| formula | space group | system | functional | remark | result |
|---|---|---|---|---|---|
| Ge₂Sc₂S₅ | - | two-dimensional (2D) nanosheet | PET-MAD-S 1.6 (machine-learned potential) | - | formation energy -1.27 eV per atom |
| trigonal AlB₂P₃ | P3m1 | - | PW91 | doubtful: the gap is so narrow that the bands may be inverted | conduction-band effective mass 0.38 m_0 |
| tetragonal FeZrBC | P4mm | - | MACE-MPA-0 (machine-learned potential) | - | average volume per atom 10.9 Å³/atom |
| tetragonal PbHfBa₂O₆ | P4/mmm | - | HSE06@PBE | - | computed minimum direct band gap 1.848 eV |
| orthorhombic anhydrous cadmium sulfate | Cmcm | - | DFT (PBEsol) | without LO-TO splitting | maximum zone-center phonon frequency (no LO-TO splitting) 1093 cm^-1 |
| trigonal Sn₂AuAg₂Cu | P3̄m1 | - | DFT (PBE) | - | formation energy 0.09 eV per atom |
| elpasolite Cs2KInF6 | Fm-3m | +4.5% shear strain between [110] and [001] | DFT (PBE) | - | strain energy per atom 1.540 meV per atom; tangential stress 0.511 GPa |
| chalcopyrite In₀.₅Ga₀.₅P | - | -3% (001) biaxial strain | DFT (PBEsol) | - | strain perpendicular to the (001) plane 3.008 % |